{"formula": "OC(O)CC(O)CF2O* → OC(O)CC(O)CFO* + F* on Cu(111)", "xc": "harmonic transition-state theory on r²SCAN+rVV10//rev-vdW-DF2", "remark": "the same calculation in rev-vdW-DF2 missed its lab check on barriers", "log10 of the forward rate constant in s⁻¹ (200 °C)": 11.2, "log10 of the forward rate constant in s⁻¹ (300 °C)": 11.5, "log10 of the forward rate constant in s⁻¹ (400 °C)": 11.6, "log10 of the backward rate constant in s⁻¹ (300 °C, per site at unit coverages)": 6.1}
{"formula": "gas-phase dissociation Ge(vinyl)4⁺ (rearranged) → Ge(vinyl)3⁺ + C2H3", "xc": "ωB97M-V//ωB97X-D3(BJ)", "remark": "not checked against measurements", "dissociation energy at 0 K [eV]": 1.72}
{"formula": "Si dangling bond (backed by three N) with P in place of the Si near the interface of Si3N4 on the polar faces of GaN", "case": "interface 2 between GaN (N face, (000-1)) and amorphous Si3N4, 1.0 Å into the Si3N4", "xc": "HISS", "remark": "one site in one model; one charge is only metastable; the glass itself may hold the carrier; the same calculation in HSE06 missed its lab check", "transition level above valence band of GaN (-1/-2) [eV]": 4.49}
{"formula": "reaction Ti(CH3CH(CH3)O)4(g) + 3 Al(CH3CH(CH2)CH3)3(g) → Al3Ti(s) + 9 CH3C(CH2)CH3(g) + 4 CH3C(CH3)O(g) + 13/2 H2(g)", "xc": "ωB97M(2) with measured sublimation enthalpies and rev-vdW-DF2's formation energy of the solid", "remark": "the same calculation in ωB97M-V missed its lab check", "reaction enthalpy at 298 K [eV]": 11.01}